DFT results

An aluminum–hydrogen defect pair (Al_Hf–H_i) in ferroelectric orthorhombic HfO2 (charge +1, spin 1/2, about C1 symmetry, nucleus: Hf with 7 O at 2.08 to 2.28 Å, 3.46 Å from the atom with the most spin) was studied in HSE06 hybrid DFT (remark: a lower, rearranged state exists; the electron may be partly the host's own; the isotropic part lacks core polarization), where its ¹⁷⁷Hf HFC principal value Aii (lowest in magnitude) equals -9.50 MHz, its principal component of A(¹⁷⁷Hf) with the second-largest magnitude equals -9.97 MHz and its largest-magnitude principal value of the ¹⁷⁷Hf hyperfine tensor equals -10.6 MHz. A lanthanum–tungsten defect pair (La_Zr–W_Hf) in ordered Hf0.5Zr0.5O2 (Pc) (polar orthorhombic phase, Hf and Zr in alternate (001) planes, charge -3, spin 1, about C1 symmetry, nucleus: Hf with 7 O at 2.06 to 2.24 Å, 3.34 Å from the atom with the most spin) was studied in HSE06 hybrid DFT (remark: hardly checked against measurements for such a metal; the isotropic part lacks core polarization), where its ¹⁷⁷Hf HFC principal value Aii (lowest in magnitude) equals -1.56 MHz, its principal component of A(¹⁷⁷Hf) with the second-largest magnitude equals -3.45 MHz and its largest-magnitude principal value of the ¹⁷⁷Hf hyperfine tensor equals -3.58 MHz.